Crystal, Symmetry, Method, Result
orthorhombic PdAu2Ga6, Immm, r2SCAN, "intraband plasma frequency 7.40 eV; rms electron group velocity at EF 10.1 ×10⁵ m/s; figure of merit ρ0λ 10.4 ×10⁻¹⁶ Ω m²; ħω_p,min 7.27 eV; ωp,max 7.59 eV; ρ0λ along the best axis 9.86 ×10⁻¹⁶ Ω m²"
orthorhombic CaMg4Au, Pmma, r2SCAN, "intraband plasma frequency 4.52 eV; rms electron group velocity at EF 6.97 ×10⁵ m/s; figure of merit ρ0λ 18.0 ×10⁻¹⁶ Ω m²; ħω_p,min 3.22 eV; ωp,max 5.25 eV; ρ0λ along the best axis 13.6 ×10⁻¹⁶ Ω m²"
cubic Ti2RhGa, F-43m, r2SCAN, intraband plasma frequency 2.60 eV; rms electron group velocity at EF 2.57 ×10⁵ m/s; figure of merit ρ0λ 21.1 ×10⁻¹⁶ Ω m²; spin polarization of the current 85 %
orthorhombic Mn2Co, Imma, r2SCAN, "intraband plasma frequency 3.15 eV; rms electron group velocity at EF 3.08 ×10⁵ m/s; figure of merit ρ0λ 17.5 ×10⁻¹⁶ Ω m²; ħω_p,min 1.79 eV; ωp,max 4.08 eV; ρ0λ along the best axis 10.3 ×10⁻¹⁶ Ω m²"
orthorhombic ordered HfGa0.5Al0.5, Amm2, r2SCAN, "intraband plasma frequency 5.12 eV; rms electron group velocity at EF 6.07 ×10⁵ m/s; figure of merit ρ0λ 11.7 ×10⁻¹⁶ Ω m²; ħω_p,min 3.83 eV; ωp,max 6.77 eV; ρ0λ along the best axis 6.69 ×10⁻¹⁶ Ω m²"
Fe2Ge, P-3m1, r2SCAN, "intraband plasma frequency 5.18 eV; rms electron group velocity at EF 4.56 ×10⁵ m/s; figure of merit ρ0λ 10.0 ×10⁻¹⁶ Ω m²; ħω_p,min 4.49 eV; ωp,max 5.50 eV; ρ0λ along the best axis 9.20 ×10⁻¹⁶ Ω m²"
monoclinic Pd2CuAu4, C2/m, r2SCAN, "intraband plasma frequency 6.33 eV; rms electron group velocity at EF 9.53 ×10⁵ m/s; figure of merit ρ0λ 12.0 ×10⁻¹⁶ Ω m²; ħω_p,min 5.60 eV; ωp,max 6.69 eV; ρ0λ along the best axis 10.9 ×10⁻¹⁶ Ω m²"
Ti4VGa5, P4/mmm, r2SCAN, "intraband plasma frequency 3.23 eV; rms electron group velocity at EF 3.38 ×10⁵ m/s; figure of merit ρ0λ 17.3 ×10⁻¹⁶ Ω m²; ħω_p,min 2.52 eV; ωp,max 3.53 eV; ρ0λ along the best axis 14.6 ×10⁻¹⁶ Ω m²"
tetragonal Ru5ZnSi4, P4/mmm, r2SCAN, "intraband plasma frequency 5.22 eV; rms electron group velocity at EF 6.77 ×10⁵ m/s; figure of merit ρ0λ 13.9 ×10⁻¹⁶ Ω m²; ħω_p,min 3.05 eV; ωp,max 6.02 eV; ρ0λ along the best axis 10.6 ×10⁻¹⁶ Ω m²"
tetragonal Fe2Rh3Zn, P4/mmm, r2SCAN, "intraband plasma frequency 4.85 eV; rms electron group velocity at EF 7.56 ×10⁵ m/s; figure of merit ρ0λ 20.0 ×10⁻¹⁶ Ω m²; ħω_p,min 4.30 eV; ωp,max 5.10 eV; ρ0λ along the best axis 17.2 ×10⁻¹⁶ Ω m²"
tetragonal YSc5Mg4, P4/mmm, r2SCAN, "intraband plasma frequency 2.31 eV; rms electron group velocity at EF 2.34 ×10⁵ m/s; figure of merit ρ0λ 24.1 ×10⁻¹⁶ Ω m²; ħω_p,min 1.86 eV; ωp,max 2.51 eV; ρ0λ along the best axis 21.4 ×10⁻¹⁶ Ω m²"
Heusler Li2CaSn, -, r2SCAN, intraband plasma frequency 0.59 eV; rms electron group velocity at EF 3.72 ×10⁵ m/s; figure of merit ρ0λ 666 ×10⁻¹⁶ Ω m²